{"compound": "Mo2GaC", "space_group": "R3m", "method": "PBEsol", "remark": "without LO-TO splitting", "ω_max(Γ) [cm^-1]": 663}
{"compound": "ScGaAl2N4", "space_group": "Pmm2", "method": "BLYP", "mean high-frequency relative permittivity": 5.400, "directionally averaged long-wavelength refractive index": 2.324}